AsBi2PSc4 (No. 10), under biaxial strain of -3% in the (010) plane by r²SCAN → longest distance from P to its first shell of neighbours 2.714 Å, strain normal to the (010) plane 2.260 %
MnSnTe4Tl2 (No. 121), under biaxial strain of -1% in the (001) plane by MACE-MPA-0 (machine-learned potential) → energy relative to the unstrained cell 0.766 meV/atom, mean in-plane stress, positive in tension -0.361 GPa
carbon monoxide (CO) (No. 62), pressure: 0.5 GPa by DFT-LDA → theoretical smallest direct gap 5.166 eV
silica (SiO2) (No. 14), under biaxial strain of -2% in the (001) plane by DFT-LDA → theoretical band gap 5.6 eV; vs measured: unstrained SiO2 (amorphous, fused silica): band gap 9.0 eV (298 K)
Co2Ni4Pd (No. 107) by EAM (force field) → volume 12 Å³/atom
Ca2RhZnO6 (C2/m), at 2.5 GPa by LAK → net moment 0.3 μB/atom
GdOSn (No. 129) by MACE-MPA-0 (machine-learned potential) → energy of formation -2.3 eV/atom
HfTaSnTe6 (P3m1), +1.5% uniaxial strain along [1-100] by r²SCAN+D3(BJ) → lattice constant a 3.970 Å, lattice constant c 20.24 Å, density 7.546 g/cm³, mean distance to the nearest neighbour 2.871 Å, shortest distance from Te to its first shell of neighbours 2.835 Å, longest distance from Te to its first shell of neighbours 2.915 Å
Bi2Te3-type indium(III) telluride (No. 166), sheared by +4.5% between the [1-100] and [11-20] axes by rVV10 → density of states within about 0.2 eV of the Fermi level 0.328 states/eV per atom, energy relative to the unstrained cell 4.078 meV/atom, shear stress 0.890 GPa
palladium(II) selenide (PdSe) (No. 194) by GGA-PBEsol → energy of formation -0.3 eV/atom
Ca2IrSm (No. 63) by SevenNet-0 (machine-learned potential) → lowest optical phonon at the zone centre (negative if imaginary) 42.43 cm⁻¹
HgInSb (No. 12) by r²SCAN → volume 27 Å³/atom